Calculated properties

| Crystal | Space group | Functional | Remark | Formation energy [eV atom⁻¹] | measured |
|---|---|---|---|---|---|
| Ga4AlAsSb4 | Cm | PET-MAD-S 1.6 (machine-learned potential) | - | -0.27 | - |
| monoclinic HfTaVSi$_6$ | P2 | MACE-MPA-0 (machine-learned potential) | - | -0.42 | - |
| orthorhombic GaB$_3$N$_2$As$_2$ | Pmm2 | rev-vdW-DF2 | - | 0.14 | - |
| hexagonal Zr$_2$VC | P6$_3$/mmc | PBEsol | - | -0.20 | - |
| aluminum nitride (AlN) | - | MACE-MPA-0+D3(BJ) (machine-learned potential) | - | -1.55 | formation enthalpy -318.6 kJ/mol (hexagonal) |
| monoclinic TiTaNbN$_3$ | C2/c | PBEsol | - | -1.42 | - |
| Li3Te4TaO12 | P1 | PBE | - | -1.60 | - |
| orthorhombic CdHgSSe | Pmm2 | PBEsol | - | -0.41 | - |
| hexagonal Y$_2$ZrN$_2$S$_2$ | P$\bar{6}$m2 | SevenNet-l3i5 (machine-learned potential) | - | -1.48 | - |
| tetragonal InGaAsSb | I$\bar{4}$m2 | PBE+D3 | doubtful: it includes the strain energy of another functional's geometry | -0.18 | - |
| monoclinic Sc$_2$GaBiO$_6$ | Cm | r²SCAN | doubtful: it includes the strain energy of another functional's geometry | -2.68 | - |
| orthorhombic Cd$_3$CoS$_4$ | Amm2 | PET-OMat-S (machine-learned potential) | - | -0.47 | - |